{"formula": "zinc diarsenide (ZnAs₂)", "sg": "P3̄m1, #164", "xc": "RPA@r²SCAN", "energy of formation [eV per atom]": 0.10, "expt.": "ZnAs2 (P21/c): formation enthalpy -41.8 kJ/mol (single crystal, 298.15 K)"}